PBEsol ΔSCF on r2SCAN+rVV10 geometries run on clean (100)-oriented TiN surface, W atom (bonded to 5 Cl, and to N of the surface) of intact adsorbed WCl5, coverage 0.86 per nm² (remark: its lab check passed, but had no case like this; its calibration, in a metal, may not carry over; about the mean of a spin-split line; less sure for a transition metal in a compound) finished: binding energy of the W 4f7/2 photoemission line (zero at the Fermi level, calibrated using one measured line) = 32.02 eV
r2SCAN run on tetragonal Ru₂Al₃ in I4/mmm, Ta_Al, the lowest of the inequivalent sites (remark: not checked against measurements) finished: Ta impurity formation energy, referenced to bulk Ta and bulk Al = -0.22 eV
PBEsol on rescaled r2SCAN geometries run on cubic TaC in Fm3̄m, argon trapped by the tantalum vacancy, Ar next to 6 C and 12 Ta, including the vacancy's formation, Ar taken from Ar gas, removed Ta referred to the pure element (remark: not checked against measurements) finished: solution energy without ZPE correction = 11.70 eV, impurity solution energy after r2SCAN zero-point correction = 11.76 eV
LAK on r2SCAN geometries run on amorphous In-Ga oxide (In:Ga = 1:5), O atom (bonded to 3 Ga; 2.96 Å from the defect) at interstitial H (charge -1; as H on metal; nearest metals Ga at 1.6 Å, In at 2.3 Å, Ga at 3.0 Å, In at 3.1 Å and Ga at 3.2 Å) (remark: such values missed their lab check; a learned potential made the glass; usually not the lowest form at this charge) finished: ¹⁷O quadrupolar coupling constant C_Q = 4.83 MHz